Simulation summary

amorphous In-Zn-O with In:Zn = 2:1, O atom (bonded to 1 In and 3 Zn; 1.97 Å from the defect) at interstitial H (charge +1; as a hydroxyl; nearest metals Zn at 2.4 Å, In at 2.5 Å, In at 2.6 Å, In at 2.7 Å and Zn at 2.8 Å) | DFT-r2SCAN (remark: not checked against measurements; a learned potential made the glass; without the cell's charged background, about 0.2 eV higher per unit of positive charge; with the core hole its sign may differ) | initial-state O 1s binding-energy shift (relative to its element's mean in the defect-free film): 0.13 eV | initial-state O 1s binding-energy shift (relative to the same atom without the defect): 0.12 eV
amorphous In-Ga-O with In:Ga = 2:1, O atom (bonded to 3 In and 1 Ga; 3.55 Å from the defect) at interstitial H (charge -1; as a hydroxyl; nearest metals In at 2.4 Å, In at 2.5 Å, In at 2.5 Å, In at 2.9 Å and Ga at 3.2 Å) | DFT-r2SCAN (remark: not checked against measurements; a learned potential made the glass; it may ionize in a larger cell; metals trap two of the electrons, and in HSE06 such forms are almost never as stable as charge +1; includes a lasting rearrangement of the glass; without the cell's charged background, about 0.2 eV higher per unit of positive charge; with the core hole its sign may differ) | initial-state O 1s binding-energy shift (relative to its element's mean in the defect-free film): 0.02 eV | initial-state O 1s binding-energy shift (relative to the same atom without the defect): 0.00 eV
amorphous In-Ga-O with In:Ga = 1:5, O atom (neighbours Ga at 1.88 Å (which has 5 O), Ga at 1.90 Å (5 O), Ga at 1.97 Å (4 O); 2.43 Å from the defect) at interstitial H (charge -1; as H on metal; nearest metals Ga at 1.6 Å, Ga at 1.7 Å, Ga at 2.7 Å, Ga at 3.1 Å and Ga at 3.1 Å) | DFT-r2SCAN (remark: not checked against measurements; a learned potential made the glass; usually not the lowest form at this charge; without the cell's charged background, about 0.2 eV higher per unit of positive charge; with the core hole its sign may differ) | initial-state O 1s binding-energy shift (relative to its element's mean in the defect-free film): 0.01 eV | initial-state O 1s binding-energy shift (relative to the same atom without the defect): -0.51 eV
am-InGaZnO4, O atom (bonded to 1 In, 1 Ga and 2 Zn; 3.64 Å from the defect) at an O vacancy with one H 2.3 Å away (charge +1; as H on metal; the missing O was bonded to 1 In, 1 Ga and 2 Zn; the metals nearest to the vacant site are Ga at 2.0 Å, Zn at 2.2 Å, Zn at 2.4 Å, In at 3.0 Å and Ga at 3.1 Å) | DFT-r2SCAN (remark: not checked against measurements; a learned potential made the glass; without the cell's charged background, about 0.2 eV higher per unit of positive charge; with the core hole its sign may differ) | initial-state O 1s binding-energy shift (relative to its element's mean in the defect-free film): 0.04 eV | initial-state O 1s binding-energy shift (relative to the same atom without the defect): 0.02 eV